Calculated properties

Q: What does r2SCAN+rVV10 give for the etch step (*Ge)GeCl3 + Cl(g) → *Ge• + GeCl4(g) (Cl• breaking the last Ge-Ge back bond) on Ge(111) with a full layer of H, one on each top Ge atom (1.25 nm^2 surface supercell) (remark: its electronic state is in doubt; the saddle covers only a later part of the step)?
A: The r(Ge-Cl) at the TS, bond formed is 2.15 Å, the r‡(Ge-Ge), bond cleaved in the reaction is 3.10 Å and the ω_imag at the TS, lower bound on its absolute value is 46 cm-1.